Formula & Space group & Case & Theory & d_NN(Fe–O) at q = +3 [Å] & off-centre displacement of the Fe atom at charge +3 [Å] & d_NN(Fe–O) at q = +2 [Å] & off-centre displacement of the Fe atom at charge +2 [Å] & d_NN(Fe–O) at q = +1 [Å] & off-centre displacement of the Fe atom at charge +1 [Å] \\
\hline
ferroelectric LiNbO3 & R3c & Fe on the Li site (Fe_Li) & DFT-HSE06 & 1.84 & 0.18 & 1.97 & 0.08 & 2.08 & 0.10 \\